Formula & System & Functional & Result \\
\hline
isolated neutral Br–Pb diatomic system & lowest electronic state found, spin-unrestricted & scalar-relativistic r2SCAN & S² expectation value at an internuclear distance of 2.4 Å 0.75 \\
gas-phase dissociative ionization e⁻ + PhEt → C8H9 (SMILES C[CH]c1ccccc1) + H⁺ + 2 e⁻ & parent molecule: ethylbenzene & CCSD(T)//ωB97X-D3(BJ) & 0 K thermochemical limit for the reaction 17.34 eV \\